crystal & space group & system & method & maximum spin magnetic moment on a single atom [μ_B] \\
\hline
MnCoAs & P4/nmm & - & GGA-PBE & 2.714 \\
ZrNiSn & F$\bar{4}$3m & on the lattice of ZrPtSn & WC & 0.000 \\
Y$_{2}$Ni$_{2}$In & P4/mbm & - & GGA-PBE & 0.000 \\
GeVFeO$_{4}$ & P2$_{1}$2$_{1}$2$_{1}$ & - & r2SCAN meta-GGA & 3.630 \\